Simulation summary

r²SCAN+rVV10 gives the band of the torsion of OH bonded to Hf (one mode per cell) at the reacting site before the step O-H* + O-Hf(OH)3* → (O)2Hf(OH)2* + H2O (earlier: HfCl4 binds at O-H and loses Cl as HCl, then H2O replaces the grafted group's Cl with OH, releasing HCl (three times)) on amorphous SiO2 surface carrying 4.1 × 10¹⁴ OH/cm² (cell covering 1.5 square nanometres) (remark: not checked against measurements; one small patch, and a learned potential made the glass; less sure, as it couples to atoms that were held) an I_IR per cell (E ⊥ surface) of 0.7 km/mol.